formula & case & functional & remark & reverse barrier (largest rise from a minimum to a saddle) [eV] \\
\hline
α-cristobalite SiO2(101) surface with a single-silanol density of 4.9 nm⁻² & reaction O-H* + HfI4 → O-HfI3* + HI (first ligand exchange), 1.63 nm² supercell & RPBE//r2SCAN+rVV10 & r2SCAN+rVV10 missed its lab check on barriers; a lower path may exist & 0.94 \\